Experimentally, Zn3(AsO4)2 (phase not stated) has a density of 4.913 g/cm³ (288 K). With r2SCAN, we obtain for Zn3(AsO4)2 (space group R-3m) a density of 5.61 g/cm³, an energy above competing phases of 55 meV/atom and a cohesive energy of 4.00 eV/atom.